Computed values

underdense amorphous InGaZnO4 of density 5.24 g/cm³, In atom (bonded to 6 O; to 5 O without the defect; 2.53 Å from the defect) at interstitial H (charge -1; as a hydroxyl; nearest metals In at 2.4 Å, In at 2.5 Å, Zn at 2.6 Å, Zn at 2.8 Å and Ga at 3.1 Å) by LAK on r²SCAN geometries (remark: such values missed their lab check, which had only other elements; a learned potential made the glass; metals trap two of the electrons, and in HSE06 such forms are almost never as stable as charge +1; includes a lasting rearrangement of the glass) → indium-115 quadrupolar coupling C_Q -193 MHz